Within r2SCAN ΔSCF on r2SCAN+rVV10 geometries, a surface O atom (bonded to H and 2 Hf; donating an H bond to O; 0.3 Å below the adsorbate-free surface's top heavy atom) beside the adsorbed product of the step O-H* + O-HfCl3* → (O)2HfCl2* + HCl (earlier: HfCl4 binds at O-H and loses Cl as HCl) on hydroxylated m-HfO2(001) slab with 7.6 bridge-bonded OH per nm² of surface (surface concentration Γ = 0.95 nm⁻²) (remark: its lab check passed, but had no case like this; the product may have lower forms) is found to have an O 1s core-level binding energy (CLBE, from the surface's pre-adsorption vacuum level, aligned to one measured peak) of 536.21 eV, a binding energy offset of the oxygen 1s photoemission peak from the substrate's own peak of 0.91 eV, an initial-state contribution to the O 1s core-level shift relative to the substrate peak of 0.12 eV and a final-state component of the O 1s CLS (referenced to the substrate line) of 0.79 eV.
An O atom (in CoHO2; bonded to O and Co; accepting an H bond from O) of the adsorbed product of the step O-Co(C5H5)* + H2O2 → O-Co(OOH)* + CpH (earlier: CoCp2 binds at O-H and loses Cp as CpH) on low-cristobalite SiO2 (101) facet terminated by single silanols at 4.9/nm² (surface concentration Γ = 0.61 nm⁻²) was studied in r2SCAN ΔSCF on r2SCAN+rVV10 geometries (remark: its lab check passed, but had no case like this; the product may have lower forms), where its O 1s core-level binding energy (CLBE, from the surface's pre-adsorption vacuum level, aligned to one measured peak) equals 537.79 eV, its binding energy offset of the oxygen 1s photoemission peak from the substrate's own peak equals -0.18 eV, its initial-state contribution to the O 1s core-level shift relative to the substrate peak equals 0.59 eV and its final-state component of the O 1s CLS (referenced to the substrate line) equals -0.77 eV.